* SnTiBr6 (C2/m), on the lattice of SnZrBr6: HSE06+D3 compression modulus 10 GPa
* orthorhombic CdK₂GeSe₃S (Cmm2, no. 35): PET-OMat-S (machine-learned potential) compression modulus 20 GPa
* Cs2GeI4 (I4/mmm): r2SCAN compression modulus 14 GPa
* PdAgSn4 (P4/mmm): LDA compression modulus 85 GPa
* orthorhombic Sn₂AlGaBa₃ (Imm2, no. 44): r2SCAN compression modulus 34 GPa
* orthorhombic AlZnCo₂Rh₂Ti₂ (Imma, no. 74): MACE-MPA-0 (machine-learned potential) compression modulus 199 GPa
* tetragonal BiIn₂CuSe₂ (I4̄m2, no. 119): r2SCAN compression modulus 49 GPa
* Kr (Im-3m): MACE-MPA-0+D3(BJ) (machine-learned potential) compression modulus 2 GPa [measured: Kr (fcc, Fm-3m): bulk modulus = 3.5 GPa (low temperature)]
* rhombohedral MgCa₄Se₅ (R3̄m, no. 166): MACE-MPA-0 (machine-learned potential) compression modulus 52 GPa
* monoclinic Y₄GeSe₃ (P2/c, no. 13): SevenNet-0 (machine-learned potential) compression modulus 74 GPa
* cubic MoWNbTa (F4̄3m, no. 216): SevenNet-l3i5 (machine-learned potential) compression modulus 233 GPa
* monoclinic Ir₁₀VNb (C2/m, no. 12), in the ZrNbIr₁₀ lattice: PET-MAD-S 1.6 (machine-learned potential) compression modulus 247 GPa
* monoclinic Pb₂H₂Cl₄ (P2₁/c, no. 14): rVV10 compression modulus 15 GPa
* L12 Rh₃V: HSE06 compression modulus 295 GPa
* Na2BeSnP2 (P3m1), on the lattice of Na2BeGeP2: SevenNet-l3i5 (machine-learned potential) compression modulus 63 GPa
* CdSn4Se5 (I4/m): PET-OMAD-S (machine-learned potential) compression modulus 54 GPa
* tetragonal Ru₅AgCo₄ (P4/mmm, no. 123): r2SCAN (remark: doubtful) compression modulus 144 GPa
* tetragonal Zn₄BeTe₅ (I4̄, no. 82): PET-MAD-S 1.6 (machine-learned potential) compression modulus 49 GPa
* cubic GaNiPdTi (F4̄3m, no. 216): r2SCAN compression modulus 177 GPa
* orthorhombic Al₃PtIr₂ (Cmmm, no. 65): MACE-MPA-0 (machine-learned potential) compression modulus 246 GPa
* cubic PtMn₃ (Pm3̄n, no. 223): r2SCAN compression modulus 116 GPa [measured: PtMn3 (Pm-3m): bulk modulus = 111 GPa]
* trigonal GeBr₂ (P3̄m1, no. 164): LDA compression modulus 22 GPa
* rhombohedral Co₃Mn₂ (R3̄m, no. 166): PET-OMat-S (machine-learned potential) compression modulus 130 GPa
* tetragonal Au₂La₃ (I4/mmm, no. 139): PBEsol compression modulus 48 GPa